Simulation summary

Calculations on a neutral Ca-site vacancy in In2Ni4LaCa in Pmm2 (32 atoms/cell) with PBEsol yield a density of states N(E) averaged over approximately EF ± 0.4 eV of 0.799 states/eV per atom.
With HSE12, we obtain for Sn2Ir in Fm-3m a density of states N(E) averaged over approximately EF ± 0.4 eV of 0.336 states/eV per atom.
Calculations on neutral Cu at an interstitial site in VY6O12 in R-3 (38 atoms/cell) with optPBE-vdW yield a density of states N(E) averaged over approximately EF ± 0.4 eV of 0.081 states/eV per atom, a spin polarization near the Fermi level of -78.31 %, a M_tot per cell of 1.002 μ_B and a maximum local spin moment of 0.538 μ_B.
Calculations on a neutral Zr-site vacancy in Ga2ZnZr in P4/mmm (32 atoms/cell) with LDA (VWN) yield a density of states N(E) averaged over approximately EF ± 0.4 eV of 0.322 states/eV per atom.
Calculations on Sn2In2Cu in C2/c with HSE06 yield a density of states N(E) averaged over approximately EF ± 0.4 eV of 0.367 states/eV per atom.
Calculations on neutral H at an interstitial site in hcp elemental ruthenium in P6_3/mmc (36 atoms/cell) with r2SCAN yield a density of states N(E) averaged over approximately EF ± 0.4 eV of 0.741 states/eV per atom.
With r2SCAN, we obtain for Cu4AgGd in F-43m a density of states N(E) averaged over approximately EF ± 0.4 eV of 0.462 states/eV per atom, a spin polarization near the Fermi level of -7.80 % and a maximum local spin moment of 7.137 μ_B.
With LDA (VWN), we obtain for Bi substituting for Te in In2Te in P-3m1 (1 out of 9) (remark: doubtful) a density of states N(E) averaged over approximately EF ± 0.4 eV of 0.295 states/eV per atom.
Calculations on a neutral Cu-site vacancy (12-fold site) in Cu5AgP in P4/mmm (28 atoms/cell) with r2SCAN yield a density of states N(E) averaged over approximately EF ± 0.4 eV of 0.349 states/eV per atom.
With vdW-DF3-opt1, we obtain for a neutral In self-interstitial in In8AgCa2 in P4/mmm (44 atoms/cell) a density of states N(E) averaged over approximately EF ± 0.4 eV of 0.426 states/eV per atom.
Calculations on a neutral Ru-site vacancy (9-fold site) in Ru4NbY3 in P4/mmm (32 atoms/cell) with r²SCAN+SOC yield a density of states N(E) averaged over approximately EF ± 0.4 eV of 0.576 states/eV per atom.
With GAM, we obtain for AlV3Zr2 in R-3m a density of states N(E) averaged over approximately EF ± 0.4 eV of 1.637 states/eV per atom.
Calculations on NbNiTe5 in P21/m with PBEsol yield a density of states N(E) averaged over approximately EF ± 0.4 eV of 0.346 states/eV per atom.
Calculations on neutral Si on the vanadium site in V2CSi in P6_3/mmc (32 atoms/cell) with optB86b-vdW yield a density of states N(E) averaged over approximately EF ± 0.4 eV of 0.618 states/eV per atom.
Calculations on a neutral Ga vacancy in CaRh3Ga2 in P6/mmm (36-atom cell) with LDA yield a density of states N(E) averaged over approximately EF ± 0.4 eV of 0.669 states/eV per atom.
With PBEsol, we obtain for Si2GeSn in Pmm2 a density of states N(E) averaged over approximately EF ± 0.4 eV of 0.133 states/eV per atom.
Calculations on Cu substituting for Pt in AuPdPt2Mg4 in R-3m (1 out of 8) with rev-vdW-DF2 yield a density of states N(E) averaged over approximately EF ± 0.4 eV of 0.332 states/eV per atom.
With r2SCAN, we obtain for a neutral Sb-site vacancy (next to 2 Fe and 8 Ti) in FeTi10Sb5 in C2 (32 atoms/cell) (remark: doubtful) a density of states N(E) averaged over approximately EF ± 0.4 eV of 0.955 states/eV per atom, a spin polarization near the Fermi level of -8.95 %, a M_tot per cell of 0.980 μ_B and a maximum local spin moment of 2.017 μ_B.
With PBEsol, we obtain for Cu4Ba4P2SbAs in Imm2 a density of states N(E) averaged over approximately EF ± 0.4 eV of 0.261 states/eV per atom and a mixing enthalpy with respect to P-6m2 Ba2Cu2PAs and P-6m2 Ba2Cu2PSb of 1.556 meV atom⁻¹.
With PBEsol, we obtain for Sb substituting for Ag in AgZr2Se4 in I4_1/amd (1 out of 4) a density of states N(E) averaged over approximately EF ± 0.4 eV of 0.560 states/eV per atom.
Calculations on Sr substituting for La in La2Rh4AgSb3 in P-4m2 (1 in 8) with r²SCAN+rVV10 yield a density of states N(E) averaged over approximately EF ± 0.4 eV of 0.574 states/eV per atom.
Calculations on a neutral N-site vacancy (next to 4 Hf, 1 Ti and 1 Zr) in Ti2Zr3Hf3N8 in Cm (48 atoms/cell) with v2-sregTM yield a density of states N(E) averaged over approximately EF ± 0.4 eV of 0.383 states/eV per atom.
With PBEsol, we obtain for a neutral Pt-on-Ti antisite in TiMo5PtAl in Pmm2 (32-atom cell) a density of states N(E) averaged over approximately EF ± 0.4 eV of 0.794 states/eV per atom.
Calculations on Sn substituting for Al in Sr3TiAl2O9 in P-3m1 (1 in 6) with r2SCAN yield a density of states N(E) averaged over approximately EF ± 0.4 eV of 0.497 states/eV per atom.